Simulation summary

r2SCANh predicts that Sr$_{11}$Ta$_3$O$_{18}$ (space group C2/c) has a largest atom-resolved magnetic moment of 0.29 μ_B, a μ$_{0M}$ of 0.00 T and an energy gain of the FM state over the most stable alternative spin configuration of -3 meV per magnetic atom. r²SCAN gives NiAg$_6$Au$_{17}$ (space group Immm) a crystal density of 16.35 g/cm3, a decomposition energy ΔE$_d$ (compound minus competing phases) of 26 meV atom⁻¹, an atomisation energy per atom of 3.37 eV/atom and a DOS at E$_F$ of 0.26 per eV per atom. r²SCAN gives LiInSe2 (space group I41/amd) a net spin moment of 0.00 μ_B/atom. r²SCAN gives LuPtPb (space group F$\bar{4}$3m) a shear modulus G of 33 GPa and a Young's modulus of 90 GPa.